Simulation summary

the gas-phase reaction AlH(CH3)2 + HCOOH → AlH(HCOO)(CH3) + CH4 was studied in ωB97X-D3(BJ), where its ΔS_r(T = 298 K, P = 1 bar) equals -48.1 J/(mol K) and its change in zero-point energy on reaction equals 3.2 kJ mol⁻¹.